First-principles data

wurtzite GaN (space group P63mc), Mn on Ga's site next to interstitial Be, charge +1, spin 5/2, about Cs symmetry, nucleus: Ga with 4 N at 1.88 to 2.03 Å and 1 Be at 2.27 Å, 3.6 Å from the atom with the most spin, mean of 2 alike
functional: r2SCAN on HSE06 geometries
remark: the isotropic part lacks core polarization; in a test radical the isotropic part was over 25% off the all-electron value
isotropic hf interaction constant a of ⁶⁹Ga: 11.7 MHz
⁶⁹Ga anisotropic hyperfine parameter b (A∥ = a + 2b): 0.62 MHz